Simulation summary

With r2SCAN+rVV10, we obtain for H-adsorbed Al(111) (θ = 14.5 H/nm², initially adsorbate-free surface) (0.83 nm² supercell) (remark: a rebuilt layer, which a real surface needn't reach; from a provisional projection) an initial (pre-modification) average ICOHP of the surviving Al–Al back bonds of a lifted surface Al that gains 4 H from the added atoms of -2.21 eV and a post-modification mean ICOHP of intact back-bonds to Al, for lifted surface Al bonded to 4 added H of -0.70 eV.
With PBE0-D3(BJ)//ωB97X-D3(BJ), we obtain for Cl⁻ formation from gaseous MoFCl2 by electron-induced ion-pair dissociation, leaving MoFCl⁺ (remark: not checked against measurements) a thermodynamic threshold (T = 0 K) of 9.27 eV.
With LDA, we obtain for wurtzite AlN alloyed with Gd at 8.33% of the cation sites ((0001) film, +2% biaxial strain, Al44Gd4N48 SQS cell, homogeneous polarization switching via the h-BN-like structure) (remark: the same calculation in r2SCAN+rVV10 missed its lab check; real films switch at far lower fields) an E_c,int from the path's maximum slope, forward direction of 25.4 MV/cm and an E_c,int from the path's maximum slope, backward direction of 25.2 MV/cm.
Calculations on the gas-phase oxidative addition Mo(CO)5 + CH3OH → MoH(CH3O)(CO)5 with PW6B95-D3(BJ)//ωB97X-D3(BJ) (remark: the same calculation in ωB97M-V missed its lab check on activation energies) yield an enthalpy of the singlet transition state relative to the separated reactants at 298 K of 105.1 kJ/mol.
Calculations on an O atom (bonded to 2 Ga and 2 Zn; to 2 Ga and 1 Zn without the defect; 3.54 Å from the defect) at an O vacancy (charge 0; the missing O was bonded to 2 In, 1 Ga and 1 Zn; nearest metals Zn at 1.8 Å, In at 1.9 Å, In at 2.7 Å, Ga at 3.3 Å and Ga at 3.5 Å) in melt-quenched amorphous InGaZnO4 (quench rate 270 K/ps) with LAK on r2SCAN geometries (remark: such values missed their lab check; a learned potential made the glass; includes a lasting rearrangement of the glass) yield a ¹⁷O quadrupolar coupling constant C_Q of 3.19 MHz.
Calculations on one Li atom on free-standing monolayer 1T-PtSe2 with two Se vacancies, one in each face and as close as they can be with rev-vdW-DF2 on r2SCAN+rVV10 geometries (remark: the same calculation in r2SCAN+rVV10 missed its lab check; may not be converged) yield a ΔE_TS for atom permeation, referenced to the gas-phase atom of -1.92 eV and an energy relative to an adatom on the pristine sheet at the transition state for passing through of 0.09 eV.
With ωB97M-V//ωB97X-D3(BJ), we obtain for the gas-phase dissociation Se(CF3)2 → Se(CF3) + CF3 (remark: not checked against measurements) a bond cleavage energy at 0 K of 2.71 eV.
Calculations on InAs (F-43m) at a substitutional B doping level of 5.6×10²⁰ cm⁻³ (In-site dopant fraction x = 3.12%) (neutral dopants in a periodic supercell, lattice constants fixed at the undoped r2SCAN+rVV10 values, without SOC) with r²SCAN (remark: not checked against measurements) yield an electron–dopant coupling strength (RMS matrix element × cell volume, Δk = 0.90 Å⁻¹, 1.27 eV from the CB edge) of 230 eV Å³.